the reaction Al(C2H5)(EtCp)* → Al(C2H5)* + (EtCp)* on Al/Ru-terminated RuAl(110) / rev-vdW-DF2 (remark: this method missed its lab check; an adsorbate's ring lies on the surface, and has nearly left its metal) / activation barrier from the adsorbed reactant: 0.27 eV